Simulation summary

Crystal, Method, Interface energy [J/m2]
AlSb(110) covered by Tl, DFT (r2SCAN), 0.58
4H-SiC(000-1) covered by AuCu, DFT (r2SCAN), 1.72
HfZn2 on α-Ga2O3(0001), DFT (r2SCAN), -2.33
LaH2 on AlGaN2(10-10), DFT (r2SCAN), 0.45
"Si(110) covered by α-FeSi2, with H segregation", DFT (r2SCAN), 1.20
InAlAs2(001) covered by Ti3Rh5, DFT (r2SCAN), 0.75
GaN(10-10) covered by Mo3Os, DFT (r2SCAN), 2.10
AlAs(001) covered by VNi2Ga, DFT (r2SCAN), 0.58
diamond(001) covered by RhBi2, DFT (r2SCAN), 4.65
diamond(111) covered by WNi4, DFT (r2SCAN), 3.31
"Si(001) covered by NiSi2, with Au segregation", DFT (r2SCAN), 0.70
ZnO(10-10) covered by HfRh3, DFT (r2SCAN), 0.69